Computed values

Mn2Ni3Ga(118) (space group I4/mmm) by r2SCAN → surface energy per unit area 1.91 J/m2
La3Mg3Ni2Rh (space group P-62m) by r2SCAN → modulus of rigidity 18 GPa, Young's modulus E 49 GPa
LiCuSi2B12 (space group Pc) by r2SCAN → modulus of rigidity 135 GPa, Young's modulus E 325 GPa
BaGeN2 (space group Cmce), carriers: electrons by HSE06 with spin-orbit coupling where it matters, at 300 K → m*_DOS,e (HSE06) 0.35 m₀